Simulation summary

With r2SCAN meta-GGA, we obtain for the (1 1 4) facet of BiMg4Ga7Sn4N16 (I-4) a surface energy σ of 1.53 J m-2. Calculations on cadmium(II) selenide (P63mc) with G0W0 with spin-orbit coupling yield a theoretical band-gap energy of 1.57 eV. Experimentally, CdSe (hexagonal (α)) has a band gap of 1.7 eV (direct). With r2SCAN meta-GGA, we obtain for the (2 1 0) facet of TaNb6Au (Pm-3) a work function Φ of 3.91 eV. Calculations on the (213) surface of Pt2MnAl (I4/mmm) with r2SCAN meta-GGA yield a work function Φ of 4.51 eV. With r2SCAN meta-GGA, we obtain for CePd2Sn3 (Pbcm) a ρ_calc of 8.65 g/cm3, an E_compound − E_competing phases of -1 meV atom⁻¹, an atomization energy per atom of 4.35 eV/atom and a Fermi-level density of states of 0.41 per eV per atom. Calculations on the (10-17) surface of Zr2CO (R-3m) with r2SCAN meta-GGA yield a work function Φ of 3.00 eV. With r2SCAN meta-GGA, we obtain for the (001) surface of 6-MnP4 (P-1) (another cut, no spin) a surface energy σ of 1.06 J m-2. With RPBE, we obtain for the (2 1 1) facet of Pr3Ni4Ga4 (I-43m) a RPBE molecular adsorption energy of N2 of -0.62 eV. With r2SCAN+rVV10, we obtain for MgS2O7 (P-1) a magnetic moment of 0.00 μ_B/atom. Calculations on Sr2Rh3Sn (R-3m) with r2SCAN meta-GGA yield a volume per atom of 20.6 Å³ per atom. Calculations on CdGeO3 (C2/c) with a fit to the RPA's screening (on r2SCAN's bands) yield an inverse screening radius of 1.39 Å⁻¹. With HSE06 with spin-orbit coupling, we obtain for ordered ZnTe0.25Se0.75 (I-42m) a difference between the direct and fundamental band gaps (HSE06+SOC) of 0.00 eV and a HSE06 band gap reduction due to spin-orbit coupling of 0.20 eV. Calculations on Sc3Co4P4 (Immm) with r2SCAN meta-GGA yield a maximum atomic magnetic moment μ_max of 0.54 Bohr magnetons, a volume magnetization μ0M of 0.00 T, an unsigned degree of spin polarisation at EF of 0.00 % and an E(lowest non-FM order) − E(FM) of -9 meV per magnetic atom. With r2SCAN meta-GGA, we obtain for In2TeSe2 (R-3m) a ρ_calc of 6.05 g/cm3, an E_compound − E_competing phases of 79 meV atom⁻¹, an atomization energy per atom of 2.96 eV/atom and a Fermi-level density of states of 0.16 per eV per atom. With HSE06 hybrid DFT, we obtain for Cd2BeO3 (Cmc21) a magnetic moment of 0.00 μ_B/atom. Calculations on the (1 0 0) facet of Pb18ZrTiO22 (I4) with r2SCAN+rVV10 yield an ionization energy of 4.73 eV. With r2SCAN meta-GGA, we obtain for a dilute Rh solute in ScZrN2 (P4/mmm) a rhodium heat of solution of 1.82 eV, a solution energy of Rh at the solubility limit of 2.15 eV and a Rh-induced volume change per dopant atom of 0.3 Å^3. With HSE06 hybrid DFT, we obtain for PbTiO3 (Pbam) an optical permittivity ε_opt of 6.55, a minimum optical phonon frequency at q = 0 of -149 cm^-1 and a top of the phonon spectrum at Γ with the LO–TO correction applied of 785 cm^-1. In the lab, PbTiO3 (P4mm) shows an electronic permittivity of 7 (300 K). With r2SCAN meta-GGA, we obtain for the (0 1 1) facet of Mg2CdWO6 (P21) a surface energy σ of 1.17 J m-2. Calculations on the (1 0 0) facet of rock salt titanium(IV) carbide with r2SCAN meta-GGA (remark: on (100), O next to Ti, H to C and Ti) yield a dissociation barrier of adsorbed H2O (r2SCAN) of 0.54 eV and a r²SCAN transition state energy for dissociative chemisorption of H2O of -0.031 eV. Calculations on ordered Ge0.5Si0.5O2 (I-4) with HSE06 hybrid DFT yield an enthalpy of formation of -2.30 eV/atom. Calculations on Ca3MgPt8 (R3m) with r2SCAN meta-GGA yield a volume per atom of 18.5 Å³ per atom. Calculations on LiSrN (Pnma) with r2SCAN+rVV10 yield a volume per atom of 16.4 Å³ per atom. With HSE06 hybrid DFT, we obtain for Rb2Te3 (Pnma) a theoretical band-gap energy of 1.39 eV. With r2SCAN meta-GGA, we obtain for a Si self-interstitial (Si_i) in dizirconium silicide (I4/mcm) a binding energy for single-Si insertion of -2.63 eV, a ΔV_rel(Si_i) of 22.2 Å^3 and a M_tot(host cell + one Si atom) − M_tot(host cell) of 0.00 Bohr magnetons. Calculations on the (01-15) facet of magnesium zirconium trioxide (R3c) with r2SCAN+rVV10 yield a surface energy σ of 2.00 J m-2. With HSEsol, we obtain for Ag8Mg16Al7SbTe32 (I-42m) an enthalpy of formation of -0.70 eV/atom. With r2SCAN meta-GGA, we obtain for Li3LaAs2 (P-3m1) a magnetic moment of 0.00 μ_B/atom. With r2SCAN meta-GGA, we obtain for Mn3SnC (Pm-3m) a theoretical band-gap energy of 0.00 eV. With r2SCAN meta-GGA, we obtain for ordered Cd0.2Zn0.8S (Cmc21) a ρ_calc of 4.30 g/cm3, an E_compound − E_competing phases of 8 meV atom⁻¹ and an atomization energy per atom of 3.10 eV/atom. With DFT-LDA, we obtain for FeIn3 (P42/mnm) a ρ_calc of 8.42 g/cm3 and an E_compound − E_competing phases of 13 meV atom⁻¹. With r2SCAN+rVV10, we obtain for the (0 1 0) facet of pyroxene-type BiGaO3 an ionization energy of 4.89 eV.